DFT results

According to anisotropic Eliashberg theory in r2SCAN, hexagonal Y2CuSi3 (No. 187) (spin-orbit: if heavy) has a superconducting temperature by anisotropic Eliashberg theory in r2SCAN, with any correction for spin-orbit coupling of 0.9 K. At the r2SCAN+U level, monoclinic LaGd2AcCu2TiO10 (No. 4) shows a density of 7.79 g/cm³. At the PBEsol, quasi-harmonic to first order level, delafossite CuGaO2 (No. 166) shows a mean linear thermal expansion at 300 K by PBEsol of 7.2 10⁻⁶/K, a mean linear thermal expansion from 300 to 1000 K by PBEsol of 8.7 10⁻⁶/K, a mean Grüneisen parameter at 300 K by PBEsol of 1.13 and a thermal pressure coefficient at 300 K by PBEsol of 3.32 MPa/K. According to strained cells' levels (r2SCAN, without spin-orbit coupling), monoclinic TlCu2TaTe4 (No. 5) (temperature: 600, bands: hse06, carriers: holes, doping: 19) has a holes' deformation potential of 1.3 eV. At the r2SCAN's bands fitted to HSE06's (with spin-orbit coupling) level, tetragonal Ag2CdGeTe4 (No. 82) (temperature: 300, bands: hse06, carriers: electrons, doping: 19) shows a band gap of the bands used, in HSE06 with spin-orbit coupling of 0.75 eV. At the r2SCAN+U level, orthorhombic NbVO5 (No. 62) shows a shear modulus of 28 GPa and a Young's modulus of 69 GPa. At the r2SCAN+U level, TlCo4NbO7 (P63mc) shows a shear modulus of 39 GPa and a Young's modulus of 108 GPa. According to phonons alone in PBEsol, at 300 K, trigonal Zr2NbBeB5 (No. 156) has a mean free path of electrons at 300 K of 41.0 nm.